Calculated properties

## F-adsorbed Cu(111) (θ = 4.6 F/nm², initially adsorbate-free surface), removal of one surface atom as Cu(g), lateral cell area of 0.66 nm²
rev-vdW-DF2//r2SCAN+rVV10 results
remark: not checked against measurements; an upper bound
minimum removal energy over the sites sampled, any ligands coming from the surface: 3.92 eV

## MoS$_{2}$ monolayer with an F adatom density of 11.5 nm⁻², removal of one surface atom as SF4(g), lateral cell area of 1.40 nm²
r2SCAN+rVV10 results
remark: not checked against measurements; a rebuilt layer, which a real surface needn't reach; an upper bound; its electronic state is in doubt
minimum removal energy over the sites sampled, any ligands coming from the surface: 9.56 eV

## O-adsorbed W(110) (θ = 4.7 O/nm², initially adsorbate-free surface), removal of one surface atom as W(g), lateral cell area of 0.85 nm²
RPBE//r2SCAN+rVV10 results
remark: not checked against measurements; an upper bound
minimum removal energy over the sites sampled, any ligands coming from the surface: 8.50 eV

## fluorinated In$_{2}$O$_{3}$(111) (bixbyite), 3.4 bridging F per nm², after replacing each of 0.6 O per nm² with 2 F, removal of one surface atom as InF3(g), lateral cell area of 1.78 nm²
rev-vdW-DF2//r2SCAN+rVV10 results
remark: not checked against measurements; an upper bound
minimum removal energy over the sites sampled, any ligands coming from the surface: 6.53 eV

## HF-adsorbed Si(100) (θ = 6.8 HF/nm², clean starting surface: p(2×2), buckled dimers), removal of one surface atom as SiF4(g), lateral cell area of 1.18 nm²
rev-vdW-DF2//r2SCAN+rVV10 results
remark: not checked against measurements; a rebuilt layer, which a real surface needn't reach; an upper bound
minimum removal energy over the sites sampled, any ligands coming from the surface: 2.57 eV

## initially bare Si0.5Ge0.5(100), with buckled dimers (p(2×2)), after adsorbing 0.8 HCl per nm², removal of one surface atom as SiCl(g), lateral cell area of 1.23 nm²
rev-vdW-DF2//r2SCAN+rVV10 results
remark: not checked against measurements; an upper bound; one random arrangement of the alloy
minimum removal energy over the sites sampled, any ligands coming from the surface: 5.01 eV

## initially bare α-quartz SiO2(0001), closed by siloxane bridges, after adsorbing 7.0 HF per nm², removal of one surface atom as H2O(g), 1.44 nm² cell
RPBE//r2SCAN+rVV10 results
remark: not checked against measurements; a rebuilt layer, which a real surface needn't reach; an upper bound
minimum removal energy over the sites sampled, any ligands coming from the surface: -0.19 eV

## Cl-adsorbed Al(110) (θ = 6.7 Cl/nm², initially adsorbate-free surface), removal of one surface atom as AlCl3(g), lateral cell area of 0.90 nm²
RPBE//r2SCAN+rVV10 results
remark: not checked against measurements; an upper bound
minimum removal energy over the sites sampled, any ligands coming from the surface: 0.52 eV

## H/diamond(100), coverage 4.0 H nm⁻², adsorbed on the clean 2×1 reconstruction with symmetric dimers, removal of one surface atom as CH(g), lateral cell area of 1.01 nm²
r2SCAN+rVV10 results
remark: not checked against measurements; an upper bound; its electronic state is in doubt; r2SCAN+rVV10's magnetism here may be an artefact
minimum removal energy over the sites sampled, any ligands coming from the surface: 10.19 eV

## AlN(10-10), with one F on each top Al and one H on each top N, after adsorbing 6.5 HF per nm², removal of one surface atom as AlF3(g), 0.93 nm² cell
r2SCAN+rVV10 results
remark: not checked against measurements; a rebuilt layer, which a real surface needn't reach; an upper bound
minimum removal energy over the sites sampled, any ligands coming from the surface: 3.31 eV

## surface obtained by adsorbing 9.9 HF per nm² on bare a-Al$_{2}$O$_{3}$, removal of one surface atom as AlF3(g), lateral cell area of 1.11 nm²
r2SCAN+rVV10 results
remark: not checked against measurements; a rebuilt layer, which a real surface needn't reach; an upper bound; one patch of a glass that a learned potential made; the slab may be too thin
minimum removal energy over the sites sampled, any ligands coming from the surface: 4.52 eV

## OH-bearing a-InGaZnO$_{4}$ + 3.4 HCl(ads)/nm² in a rearranged geometry, removal of one surface atom as ZnCl2(g), lateral cell area of 1.16 nm²
r2SCAN+rVV10 results
remark: not checked against measurements; a rebuilt layer, which a real surface needn't reach; an upper bound; one patch of a glass that a learned potential made
minimum removal energy over the sites sampled, any ligands coming from the surface: 2.54 eV

## Ru(0001)-(2×2)-O (0.25 ML, hcp sites) after adsorption of 23.8 F/nm², removal of one surface atom as RuO2F2(g), lateral cell area of 1.01 nm²
rev-vdW-DF2//r2SCAN+rVV10 results
remark: not checked against measurements; a rebuilt layer, which a real surface needn't reach; an upper bound
minimum removal energy over the sites sampled, any ligands coming from the surface: 3.63 eV

## HBr-treated ZnO(10$\bar{1}$0) (wurtzite, bare before treatment, 4.5 molecules adsorbed per nm²), removal of one surface atom as H2O(g), lateral cell area of 1.34 nm²
r2SCAN+rVV10 results
remark: not checked against measurements; an upper bound
minimum removal energy over the sites sampled, any ligands coming from the surface: 2.17 eV

## pristine InP(110) after adsorption of 8.2 HCl/nm², removal of one surface atom as PCl3(g), lateral cell area of 1.47 nm²
RPBE//r2SCAN+rVV10 results
remark: not checked against measurements; a rebuilt layer, which a real surface needn't reach; an upper bound
minimum removal energy over the sites sampled, any ligands coming from the surface: 1.95 eV

## initially bare monoclinic HfO2(-111), after adsorbing 1.5 HCl per nm², removal of one surface atom as H2O(g), 1.31 nm² cell
RPBE//r2SCAN+rVV10 results
remark: not checked against measurements; an upper bound
minimum removal energy over the sites sampled, any ligands coming from the surface: 1.78 eV

## Ir(111), with a quarter layer of O in fcc hollows (2×2), after adsorbing 11.8 Cl per nm², removal of one surface atom as IrCl2(g), lateral cell area of 1.02 nm²
RPBE//r2SCAN+rVV10 results
remark: not checked against measurements; a rebuilt layer, which a real surface needn't reach; an upper bound; its electronic state is in doubt; r2SCAN+rVV10's magnetism here may be an artefact
minimum removal energy over the sites sampled, any ligands coming from the surface: 2.66 eV

## rearranged clean β-Ga$_{2}$O$_{3}$(010) + 10.2 adsorbed HCl per nm², removal of one surface atom as H2O(g), lateral cell area of 1.37 nm²
r2SCAN+rVV10 results
remark: not checked against measurements; a rebuilt layer, which a real surface needn't reach; an upper bound
minimum removal energy over the sites sampled, any ligands coming from the surface: 0.78 eV

## initially bare MgO(100), after adsorbing 2.8 HBr per nm², removal of one surface atom as MgBr2(g), 1.41 nm² cell
r2SCAN+rVV10 results
remark: not checked against measurements; a rebuilt layer, which a real surface needn't reach; an upper bound
minimum removal energy over the sites sampled, any ligands coming from the surface: 3.40 eV

## initially clean Ge(100)-p(2×2) with buckled dimers after adsorption of 12.5 H atoms per nm², removal of one surface atom as GeH3(g), lateral cell area of 1.28 nm²
rev-vdW-DF2//r2SCAN+rVV10 results
remark: not checked against measurements; a rebuilt layer, which a real surface needn't reach; an upper bound
minimum removal energy over the sites sampled, any ligands coming from the surface: 2.69 eV

## initially bare anatase TiO2(101), after adsorbing 5.2 HF per nm², removal of one surface atom as H2O(g), 1.16 nm² cell
RPBE//r2SCAN+rVV10 results
remark: not checked against measurements; an upper bound
minimum removal energy over the sites sampled, any ligands coming from the surface: 0.63 eV